When hexagonal Li5Si (P6/mmm) is calculated with phonons alone in PBEsol, at 300 K, the mean free path of electrons at 300 K is 4.9 nm. When cubic Ir2ZnGa (Fm-3m) is calculated with phonons alone in PBEsol, at 300 K, the mean free path of electrons at 300 K is 37.3 nm. We ran phonons alone in PBEsol, at 300 K on hexagonal ordered NbAs0.5P0.5 (P-6m2) and found that its mean free path of electrons at 300 K is 20.8 nm. When CeB2 (P6/mmm) is calculated with phonons alone in PBEsol, at 300 K, the mean free path of electrons at 300 K is 4.7 nm. When hexagonal TiAs (P6_3/mmc) is calculated with phonons alone in PBEsol, at 300 K, the mean free path of electrons at 300 K is 8.2 nm. We ran phonons alone in PBEsol, at 300 K on tetragonal HfGeTe (P4/nmm) and found that its mean free path of electrons at 300 K is 16.9 nm. When cubic ThTl3 (Pm-3m) is calculated with phonons alone in r²SCAN, at 300 K, the mean free path of electrons at 300 K is 8.9 nm. We ran phonons alone in PBEsol, at 300 K on NaMg3N (P63/mmc) and found that its mean free path of electrons at 300 K is 6.7 nm. When tetragonal ScAsTe (P4/nmm) is calculated with phonons alone in PBEsol, at 300 K, the mean free path of electrons at 300 K is 6.3 nm. We ran phonons alone in PBEsol, at 300 K on tetragonal TiCuSiAs (P4/nmm) and found that its mean free path of electrons at 300 K is 10.3 nm. We ran phonons alone in PBEsol, at 300 K on cubic Ca2RhH6 (Fm-3m) and found that its mean free path of electrons at 300 K is 19.0 nm. We ran phonons alone in PBEsol, at 300 K on tetragonal LiLaSb2 (P4/nmm) and found that its mean free path of electrons at 300 K is 8.5 nm. We ran phonons alone in PBEsol, at 300 K on Ba2Sb (I4/mmm) and found that its mean free path of electrons at 300 K is 2.9 nm. When tetragonal ZrCuGeAs (P4/nmm) is calculated with phonons alone in PBEsol, at 300 K, the mean free path of electrons at 300 K is 22.5 nm. When ThCr2Si2-type YIr2Si2 is calculated with phonons alone in PBEsol, at 300 K, the mean free path of electrons at 300 K is 10.4 nm. When YRuAsO (P4/nmm) is calculated with phonons alone in PBEsol, at 300 K, the mean free path of electrons at 300 K is 10.7 nm. We ran phonons alone in PBEsol, at 300 K on tetragonal SrCo2GeSi (I4mm) and found that its mean free path of electrons at 300 K is 11.6 nm. When cubic Sc2TcZn (Fm-3m) is calculated with phonons alone in PBEsol, at 300 K, the mean free path of electrons at 300 K is 5.0 nm. When hexagonal KSrAu2Sb2 (P-6m2) is calculated with phonons alone in PBEsol, at 300 K, the mean free path of electrons at 300 K is 8.1 nm. When tetragonal BaZn2Al2 (I4/mmm) is calculated with phonons alone in PBEsol, at 300 K, the mean free path of electrons at 300 K is 8.0 nm. We ran phonons alone in PBEsol, at 300 K on cubic CaPdBi (F-43m) and found that its mean free path of electrons at 300 K is 5.2 nm. When hexagonal TaC (P6_3/mmc) is calculated with phonons alone in PBEsol, at 300 K, the mean free path of electrons at 300 K is 5.6 nm. We ran phonons alone in PBEsol, at 300 K on rhombohedral Hf2CN (R-3m) and found that its mean free path of electrons at 300 K is 10.5 nm. We ran phonons alone in PBEsol, at 300 K on CsCl-type LiPd (Pm-3m) and found that its mean free path of electrons at 300 K is 31.3 nm. We ran phonons alone in PBEsol, at 300 K on B1 VC and found that its mean free path of electrons at 300 K is 2.3 nm. When tetragonal Zr3In (I4/mmm) is calculated with phonons alone in r²SCAN, at 300 K, the mean free path of electrons at 300 K is 3.7 nm. When LaAlSi2 (P-3m1) is calculated with phonons alone in PBEsol, at 300 K, the mean free path of electrons at 300 K is 10.2 nm. When RaPd2P2 (P4/mmm) is calculated with phonons alone in r²SCAN, at 300 K, the mean free path of electrons at 300 K is 12.2 nm. We ran phonons alone in PBEsol, at 300 K on tetragonal Pd2CuIn (P4/mmm) and found that its mean free path of electrons at 300 K is 27.9 nm. We ran phonons alone in r²SCAN, at 300 K on cubic Pa4Co4InSn3 (P-43m) and found that its mean free path of electrons at 300 K is 2.8 nm. We ran phonons alone in PBEsol, at 300 K on cubic MoGe (P2_13) and found that its mean free path of electrons at 300 K is 1.8 nm. When tetragonal YbNiPF (P4/nmm) is calculated with phonons alone in PBEsol, at 300 K, the mean free path of electrons at 300 K is 4.4 nm.